First-principles data

formula & symmetry & case & functional & result \\
\hline
Ga$_2$AlPAs$_2$ & I$\bar{4}$m2, tetragonal & +1.6% equibiaxial strain in (001), other strain components zero & r2SCAN & strain energy E$_s$ 5.863 meV atom⁻¹; average in-plane stress (tensile positive) 2.696 GPa \\
zinc-blende BP & F-43m & -2% uniaxial strain along [110] & PET-MAD-S 1.6 (machine-learned potential) & strain energy E$_s$ 5.527 meV atom⁻¹; uniaxial normal stress (compression negative) -7.760 GPa \\
Sb$_2$ScAlO$_6$ & R3m, rhombohedral & [1$\bar{1}$00], [0001] shear strain component = +2.25% & PBEsol & strain energy E$_s$ 0.490 meV atom⁻¹; σ$_{shear}$ 0.550 GPa \\
beta-Al2TiO5 & Cmcm & -0.75% biaxial strain in the (100) plane & r2SCAN & strain energy E$_s$ 1.063 meV atom⁻¹; average in-plane stress (tensile positive) -2.271 GPa \\
TaAu & P4/nmm, tetragonal & under uniaxial strain of +2.4% in the [100] direction, other dimensions fixed & PET-OMAD-S (machine-learned potential) & strain energy E$_s$ 7.718 meV atom⁻¹; uniaxial normal stress (compression negative) 5.544 GPa \\
CsRbCaCl$_4$ & I4mm, tetragonal & +2.4% equibiaxial strain in (001), other strain components zero & MS2 & strain energy E$_s$ 6.338 meV atom⁻¹; average in-plane stress (tensile positive) 1.081 GPa \\
Sc$_2$ZnSnO$_6$ & R3, rhombohedral & under uniaxial strain of +2% in the [0001] direction, other dimensions fixed & r2SCAN & strain energy E$_s$ 3.394 meV atom⁻¹; uniaxial normal stress (compression negative) 4.613 GPa \\
TiVSi & P4/nmm, tetragonal & uniaxial [100] strain of +1% & MACE-MPA-0 (machine-learned potential) & strain energy E$_s$ 0.017 meV atom⁻¹; uniaxial normal stress (compression negative) 0.075 GPa \\